crystal & symmetry & theory & result & experimental value \\
\hline
rhombohedral MgCr3VS8 (magnesium chromium vanadium sulfide) & No. 160 & r2SCAN meta-GGA & shear modulus 31 GPa; Young's modulus 81 GPa & - \\
Fe3Al & Fm-3m & OFR2 & largest atomic moment 2.42 μB; magnetisation 1.54 T; size of the spin polarisation at Fermi level 44 %; lead of parallel spins over the best other order 49 meV per magnetic atom & ordered moment = 2.16 μB (DO3, for Fe, 298 K, Fe_II site (8 Fe neighbours), spin moment, neutron diffraction), saturation magnetisation = 1.1 T (293 K) \\
orthorhombic VCoSi (vanadium cobalt silicide) & No. 62 & r2SCAN meta-GGA & shear modulus 122 GPa; Young's modulus 302 GPa & - \\
orthorhombic Ca2Pd2Ge (calcium palladium germanide) & No. 43 & r2SCAN meta-GGA & bulk modulus 66 GPa & - \\